DFT results

Formula	System	Method	Remark	Initial-state O 1s core-level shift (CLS) from the mean O binding energy in the defect-free film [eV]	Initial-state O 1s core-level binding energy shift relative to the same atom in the defect-free structure [eV]
amorphous In-Zn-O with In:Zn = 5:1	O atom (bonded to 4 In; 3.86 Å from the defect) at two interstitial H from a split H2 (charge 0; as one H on metal and a hydroxyl; the metals nearest to either H are In at 1.8 Å, Zn at 2.3 Å, In at 2.6 Å, In at 2.8 Å and In at 3.2 Å)	r2SCAN	not checked against measurements; a learned potential made the glass; with the core hole its sign may differ	-0.08	0.01
amorphous Ga-Zn-O with Ga:Zn = 1:5	O atom (bonded to 1 Ga and 2 Zn; 3.59 Å from the defect) at interstitial H (charge -1; as H on metal; nearest metals Zn at 1.7 Å, Zn at 1.8 Å, Zn at 2.8 Å, Zn at 3.3 Å and Zn at 3.4 Å)	r2SCAN	not checked against measurements; a learned potential made the glass; usually not the lowest form at this charge; without the cell's charged background, about 0.2 eV higher per unit of positive charge; with the core hole its sign may differ	-0.22	-0.12
amorphous multicomponent oxide with In, Ga and Zn cations in a mole ratio of 2:1:3	O atom (bonded to 3 In and 1 Ga; 3.38 Å from the defect) at an O vacancy holding one H (charge +1; as H on metal; the missing O was bonded to 1 Ga and 3 Zn; nearest metals Zn at 1.8 Å, Zn at 2.0 Å, Zn at 2.3 Å, Ga at 2.9 Å and Zn at 3.4 Å)	r2SCAN	not checked against measurements; a learned potential made the glass; without the cell's charged background, about 0.2 eV higher per unit of positive charge; with the core hole its sign may differ	0.11	-0.04
amorphous In-Ga-Zn oxide (In:Ga:Zn = 2:3:1)	O atom (bonded to 1 In, 1 Ga and 1 Zn; 3.30 Å from the defect) at an O vacancy (charge 0; the missing O was bonded to 1 In, 1 Ga and 2 Zn; nearest metals Ga at 1.3 Å, Zn at 1.8 Å, Zn at 1.9 Å, In at 2.4 Å and In at 3.3 Å)	r2SCAN	not checked against measurements; a learned potential made the glass; with the core hole its sign may differ	-0.04	-0.01